Calculated properties

hexagonal GaAlGd (P6/mmm, hexagonal), 1 + 1 superlattice / r2SCAN+SOC / D(E) averaged from about 0.4 eV below to about 0.4 eV above EF 0.420 states/eV per atom / largest on-site spin moment 6.856 μB / maximum absolute m_orb over all atomic sites 0.017 μB
AgCu2I2Br2 (P-42m), 2 + 2 superlattice / r2SCAN / D(E) averaged from about 0.4 eV below to about 0.4 eV above EF 0.842 states/eV per atom
Ta2Ti2WRu3 (P4mm), 2 + 2 superlattice / HISS+SOC / D(E) averaged from about 0.4 eV below to about 0.4 eV above EF 0.247 states/eV per atom
orthorhombic molybdenum diphosphide (Cmc21, orthorhombic) / r2SCAN+D3(BJ) / D(E) averaged from about 0.4 eV below to about 0.4 eV above EF 0.163 states/eV per atom
tetragonal Mo3Nb (P4/mmm, tetragonal) / rSCAN / D(E) averaged from about 0.4 eV below to about 0.4 eV above EF 0.505 states/eV per atom
Y6Ga2CN (P4/mmm), 1 + 1 superlattice / AM05 / D(E) averaged from about 0.4 eV below to about 0.4 eV above EF 0.326 states/eV per atom
trigonal AgRh2 (P-3m1, trigonal) / revTPSS / D(E) averaged from about 0.4 eV below to about 0.4 eV above EF 1.224 states/eV per atom
monoclinic RhIrSi2 (P21/m, monoclinic), 1 + 1 superlattice / PBEsol+SOC / D(E) averaged from about 0.4 eV below to about 0.4 eV above EF 0.347 states/eV per atom
orthorhombic CdZnY6N2 (Pmma, orthorhombic), 2 + 2 superlattice / r2SCAN-L / D(E) averaged from about 0.4 eV below to about 0.4 eV above EF 0.918 states/eV per atom
tetragonal Mg4CdZnTi2 (P4/mmm, tetragonal), 2 + 2 superlattice / r2SCAN / D(E) averaged from about 0.4 eV below to about 0.4 eV above EF 0.793 states/eV per atom
hexagonal ZnAuPt2Ba4 (P-6m2, hexagonal) / r2SCAN / D(E) averaged from about 0.4 eV below to about 0.4 eV above EF 0.711 states/eV per atom
orthorhombic MoCrB3 (Amm2, orthorhombic), 1 + 1 superlattice / PBEsol / D(E) averaged from about 0.4 eV below to about 0.4 eV above EF 0.566 states/eV per atom / near-EF spin polarization 12.14 % / largest on-site spin moment 1.113 μB
Hf2Zn (I4/mmm) / r2SCAN / D(E) averaged from about 0.4 eV below to about 0.4 eV above EF 0.627 states/eV per atom
orthorhombic AgTa (Cmme, orthorhombic) / vdW-DF2 / D(E) averaged from about 0.4 eV below to about 0.4 eV above EF 0.693 states/eV per atom
Ca3MgC (Pm-3m) / LDA / D(E) averaged from about 0.4 eV below to about 0.4 eV above EF 0.933 states/eV per atom
cubic Mn4TiZr (F-43m, cubic) / BLYP / D(E) averaged from about 0.4 eV below to about 0.4 eV above EF 1.235 states/eV per atom / near-EF spin polarization 20.52 % / largest on-site spin moment 0.701 μB
rhombohedral W3Mo3Nb2Ta4 (R-3m, rhombohedral), 1 + 1 superlattice / PBEsol / D(E) averaged from about 0.4 eV below to about 0.4 eV above EF 0.733 states/eV per atom / polycrystalline shear modulus in the Voigt-Reuss-Hill approximation 83.11 GPa / aggregate Young's modulus Y (VRH) 223.8 GPa / single-crystal elastic constant C11 370.4 GPa / single-crystal elastic constant C12 198.9 GPa / single-crystal elastic constant C13 174.4 GPa
Cr3Si-type PtMo3 / HSE06 / D(E) averaged from about 0.4 eV below to about 0.4 eV above EF 0.742 states/eV per atom
TiNbMoCu (Pmmm), 1 + 1 superlattice / LDA / D(E) averaged from about 0.4 eV below to about 0.4 eV above EF 0.883 states/eV per atom
Ag2CuNiIn4 (P-6m2), 1 + 1 superlattice / WC / D(E) averaged from about 0.4 eV below to about 0.4 eV above EF 0.425 states/eV per atom
monoclinic CuPdTe2Se2 (P2/m, monoclinic), 3 + 3 superlattice / TASK / D(E) averaged from about 0.4 eV below to about 0.4 eV above EF 0.510 states/eV per atom
tetragonal Al2Co2Ir2FeHf (P-4m2, tetragonal) / HSE06 / D(E) averaged from about 0.4 eV below to about 0.4 eV above EF 0.146 states/eV per atom / near-EF spin polarization 97.63 % / largest on-site spin moment 3.461 μB
CrB-type PtZr / SG4 / D(E) averaged from about 0.4 eV below to about 0.4 eV above EF 0.527 states/eV per atom
orthorhombic SnAuBa (Pnma, orthorhombic) / PBEsol / D(E) averaged from about 0.4 eV below to about 0.4 eV above EF 0.577 states/eV per atom